Calculated properties

[rev-vdW-DF2] adsorbed C2 on Ni–Si-terminated NiSi(010) (lattice constants ordered b < a < c) (remark: the surface itself rearranges): shortest bond from adsorbate C to surface Si = 1.84 Å, shortest bond from adsorbate C to surface Ni = 2.00 Å, C-C bond length within the adsorbate = 1.31 Å
[rev-vdW-DF2] cyclo[C(CCH3)CCHCHCH] adsorbate on the Si-terminated (111) surface of CoSi2: shortest bond from adsorbate C to surface Si = 1.88 Å, shortest bond from adsorbate C to surface Co = 2.12 Å, longest C-C bond length within the adsorbate = 1.52 Å
[rev-vdW-DF2] cyclo[CH2CH2CH2CHCH] adsorbed on Si-terminated C54-TiSi2(111): shortest bond from adsorbate C to surface Si = 1.98 Å, shortest bond from adsorbate C to surface Ti = 2.54 Å, longest C-C bond length within the adsorbate = 1.56 Å
[rev-vdW-DF2] cyclo[CCHCHCHCHCH] adsorbed on Mo/Si-terminated tetragonal MoSi2(110): shortest bond from adsorbate C to surface Si = 1.85 Å, shortest bond from adsorbate C to surface Mo = 2.38 Å, shortest bond from adsorbate H to surface Mo = 2.13 Å, longest C-C bond length within the adsorbate = 1.49 Å, C-H bond length within the adsorbate = 1.15 Å